PET-OMat-S (machine-learned potential) gives the (001) surface of SrPdIn (space group Pnma) (16.9 Å film) a surface formation energy of 0.68 J m-2.
PBEsol predicts that a Si_{Pt} center in PtCu₃ (space group No. 221) (1/8 substitution) has a DOS within ~0.4 eV of E_F of 0.335 states/eV per atom.